Simulation summary

compound & symmetry & system & experimental value & functional & remark & result \\
\hline
NaAgCl2 & P4/mmm & - & - & DFT-r2SCAN & without LO-TO splitting & highest phonon wavenumber at q = 0 (without LO–TO splitting) 203 cm⁻¹ \\
Co2(CN2)3 & R-3c & compare: elements & - & RPBE & - & RPBE equilibrium volume 10.34 Å3/atom; RPBE formation energy 0.396 eV/atom \\
Sr6N3HI2 & P-3m1 & - & - & r²SCAN+rVV10 & - & average volume per atom 24.2 Å3/atom \\
K4Li3Be3(BF4)F12 & Cc & - & - & r²SCAN+rVV10 & - & ΔE_f -3.31 eV/atom \\
caesium trifluoride (CsF3) & R-3m & - & - & DFT-r2SCAN & - & high-frequency relative permittivity 2.78 \\
Lu2CBi & P63/mmc & - & - & r²SCAN+rVV10 & - & maximum plasma frequency over all directions 5.39 eV; range of the plasma energy ħω_p over all directions (highest minus lowest) 4.15 eV \\
Rb2BiInBr6 & I4/m & - & - & r²SCAN+rVV10 & - & electron band mass 0.22 mₑ \\
Ca2Mn4As3P & P-3m1 & - & - & r²SCAN+rVV10 & - & magnetic moment 0.00 μB per atom \\
BSeS & Aea2 & - & - & DFT-r2SCAN & - & ΔE_f -0.10 eV/atom \\
rock-salt strontium monotelluride & Fm-3m & - & density = 4.83 g/cm³ (rock-salt), cohesive energy = 660 kJ/mol (heats of formation) & DFT-r2SCAN & - & volumetric mass density 4.74 g/cm³; E_compound − E_competing phases -338 meV/atom; cohesive energy of the solid 4.07 eV/atom \\
CsKSn2O3 & Cm & - & - & a switching path (energies and Berry phases in r²SCAN) & - & ideal polarisation reversal field 9.1 MV/cm \\
pyrochlore La2Ti2O7 & Fd-3m & - & - & DFT-r2SCAN & - & magnetic moment 0.00 μB per atom \\